formula; symmetry; system; functional; remark; result
BaAu2GaAl; Cmme; Ni substituting for Au (4-fold site), 1 in 12; DFT-r2SCAN; -; density of states within about 0.4 eV of the Fermi level 0.526 states/eV per atom
Bi3PS3; P21/m; (010) surface, 6.1 Å film; DFT (LDA); doubtful: it includes the strain energy of another functional's geometry; surface energy 0.79 J/m²
K2CdGeSe2S2; C2; -; PBEsol+D3(BJ); doubtful: it includes the strain energy of another functional's geometry; energy of mixing from K2CdGeSe4 and K2CdGeS4 in the I-42m structure 5.720 meV/atom
Ni2AgIn2; P3m1; -; PET-OMat-S (machine-learned potential); -; "shear modulus (Hill average) 31.13 GPa; Young's modulus (Hill average) 84.17 GPa; elastic constant C11 135.1 GPa; elastic constant C12 86.99 GPa; elastic constant C13 60.02 GPa; elastic constant C33 169.1 GPa"
cubic Ba2TiFeO6; Fm-3m, #225; neutral vacancy on the Ti sublattice, 40-atom cell, from the pure elements; DFT-HSE06; doubtful: it includes the strain energy of another functional's geometry; formation energy 13.41 eV
HfZr4CN4; I4mm; S substituting for N (site 2 of 4), 1 in 20; DFT-r2SCAN; -; density of states within about 0.4 eV of the Fermi level 0.280 states/eV per atom
Au7Al3; P63mc; In substituting for Al, 1 in 12; optPBE-vdW; -; density of states within about 0.4 eV of the Fermi level 0.285 states/eV per atom
orthorhombic NbV2C; Cmcm, #63; W replacing vanadium, 1 in 12; DFT-r2SCAN; -; density of states within about 0.4 eV of the Fermi level 0.440 states/eV per atom
triclinic CdSnO2; P1, #1; neutral vacancy on the Sn sublattice (site 1 of 3), 24-atom cell; DD-r2SCANH; -; calculated gap between filled and empty levels 0.000 eV
Mn2TiS4; C2/m; (010) surface, 6.6 Å film; DFT-r2SCAN; doubtful; ionization potential 5.44 eV
monoclinic Ga6PAs5; C2, #5; (100) surface, 11.9 Å film; DFT-HSE06; -; "mean distance to the nearest neighbour 2.410 Å; distance between the film's outermost nuclei 10.45 Å; shortest distance between two atoms 2.343 Å"
half-Heusler LiGaSi; -; (110) surface, 4.1 Å film; HISS; -; electron affinity 3.26 eV
NbCr; Pm-3m; (110) surface, 10.8 Å film; DFT-PBEsol; -; work function 4.60 eV
PbSiO3; P2/c; -; DD-RSH-CAM; -; "calculated widest gap near the Fermi level 5.225 eV; calculated gap between filled and empty levels 5.225 eV"
tetragonal V2MoAu; P4/mmm, #123; (110) surface, 11.0 Å film; WC; doubtful: it includes the strain energy of another functional's geometry; surface energy 2.22 J/m²
tetragonal NbRh2Pt; P4/mmm, #123; Ta replacing Nb, 1 in 8; DFT-r2SCAN; -; substitution energy -0.27 eV